Computed values

a-InGaZnO (In:Ga:Zn = 4:2:3), O atom (bonded to 2 In and 2 Zn; 3.54 Å from the defect) at interstitial H (charge +1; as a hydroxyl; nearest metals Zn at 2.5 Å, In at 2.6 Å, Ga at 2.6 Å, In at 3.3 Å and Ga at 3.4 Å) / LAK on r2SCAN geometries (remark: such values missed their lab check; a learned potential made the glass; includes a lasting rearrangement of the glass) / ¹⁷O quadrupolar coupling constant C_Q 2.10 MHz
amorphous-phase In2O3, O atom (bonded to 4 In; 3.93 Å from the defect) at interstitial H (charge +1; as a hydroxyl; nearest metals In at 2.5 Å, In at 2.5 Å, In at 2.7 Å, In at 2.8 Å and In at 2.9 Å) / HSE06 on r2SCAN geometries (remark: such values missed their lab check; a learned potential made the glass) / ¹⁷O quadrupolar coupling constant C_Q 1.83 MHz